AuGe2PdSr (F222)
functional: GAM
mean atomic volume: 22.1 A^3/atom

CdIn2Te2Se2 (C2)
functional: PET-OMAD-S (machine-learned potential)
mean atomic volume: 31.5 A^3/atom

CdPS2Se (C2/m)
functional: HSE06+D3
mean atomic volume: 23.9 A^3/atom

OTiZr3 (Pm-3m)
functional: WC
mean atomic volume: 17.5 A^3/atom

HfN2OTi (I4mm), +1.6% (110) biaxial strain
functional: r2SCAN meta-GGA
mean atomic volume: 16.1 A^3/atom

ClH2HgN (Pmma), -0.5% uniaxial deformation along [010]
functional: DFT-LDA
mean atomic volume: 13.8 A^3/atom

Ca2CoN2Pt (Pmmm)
functional: MACE-MPA-0 (machine-learned potential)
mean atomic volume: 15.9 A^3/atom

K2O8PbSe2 (R-3m)
functional: DFT-LDA
mean atomic volume: 14.4 A^3/atom